| compound | system | functional | result |
|---|---|---|---|
| second intermediate in the aqueous cleavage of the Si-N bond of Si(OPO(OH)2)(OH)2-NHSiH3 (a cluster model of nitride in phosphoric acid) by two HF | 3 further explicit waters, etchant at 1 mol/L, its parts already together, associative path; at this point: adduct | ωB97M-V/SMD//B3LYP-D4 | Si-N Wiberg bond order (bond to the leaving group) 0.44; intrinsic atomic orbital charge on the central Si 1.91 e; intrinsic atomic orbital charge on the leaving N -0.94 e; Si-F Wiberg bond order (new bond) 0.51 |
| the first transition state in the aqueous cleavage of the Si-N bond of SiF3-NHSiH3 (a cluster model of silicon nitride) by F⁻ | 2 further explicit waters, etchant at 1 mol/L, associative path; at this point: Si-F forms | ωB97M-V/SMD//B3LYP-D4 | Si-N Wiberg bond order (bond to the leaving group) 0.86; intrinsic atomic orbital charge on the central Si 2.06 e; intrinsic atomic orbital charge on the leaving N -1.23 e; Si-F Wiberg bond order (forming bond) 0.06 |
| second transition state in the aqueous cleavage of the Si-N bond of SiF2-NH in the ring SiF2NH(SiH2NH) (a cluster model of silicon nitride) by HF | 3 further explicit waters, etchant at 1 mol/L, associative path; at this point: 2 H transfers | ωB97M-V/SMD//B3LYP-D4 | Si-N Wiberg bond order (bond to the leaving group) 0.68; intrinsic atomic orbital charge on the central Si 1.92 e; intrinsic atomic orbital charge on the leaving N -1.17 e |
| TS1 for Si–N bond cleavage in Si(NHSiH3)(OH)2–NHSiH3 (silicon nitride cluster model) by HF2⁻ in water | 3 further explicit waters, etchant at 1 mol/L, associative path; at this point: Si-F forms | ωB97M-V/SMD//B3LYP-D4 | Si-N Wiberg bond order (bond to the leaving group) 0.71; intrinsic atomic orbital charge on the leaving N -1.18 e; Si-F Wiberg bond order (forming bond) 0.15 |
| second TS of Si-N bond scission by the HF2⁻ ion in aqueous solution (Si(NH2)2(OH)-NHSiH3 cluster model of silicon nitride) | 1 further explicit water, etchant at 1 mol/L, associative path; at this point: H transfer | ωB97M-V/SMD//B3LYP-D4 | Si-N Wiberg bond order (bond to the leaving group) 0.61; intrinsic atomic orbital charge on the central Si 1.79 e; intrinsic atomic orbital charge on the leaving N -1.13 e |
| TS1 for Si–N bond cleavage in Si(NH2)(OH)2–NH2 (silicon nitride cluster model) by H2PO4⁻ in water | 3 further explicit waters, etchant at 1 mol/L, associative path; at this point: Si-O forms | ωB97M-V/SMD//B3LYP-D4 | Si-N Wiberg bond order (bond to the leaving group) 0.50; intrinsic atomic orbital charge on the central Si 1.83 e; intrinsic atomic orbital charge on the leaving N -0.77 e; Si-O Wiberg bond order (forming bond) 0.16 |
| second transition structure in the reaction where H3PO4 cleaves the Si–N bond of SiF3–N(SiH3)2 (a molecular model of silicon nitride) in water | 2 further explicit waters, etchant at 1 mol/L, associative path; at this point: H transfer | ωB97M-V/SMD//B3LYP-D4 | Si-N Wiberg bond order (bond to the leaving group) 0.75; intrinsic atomic orbital charge on the central Si 1.97 e; intrinsic atomic orbital charge on the leaving N -1.33 e |
| the second intermediate in the aqueous cleavage of the Si-N bond of Si(NH2)(OH)2-NHSiH3 (a cluster model of silicon nitride) by water (helped by NH3) | 3 further explicit waters, etchant at 1 mol/L, associative path; at this point: adduct | ωB97M-V/SMD//B3LYP-D4 | Si-N Wiberg bond order (bond to the leaving group) 0.75; intrinsic atomic orbital charge on the central Si 1.80 e; intrinsic atomic orbital charge on the leaving N -1.19 e |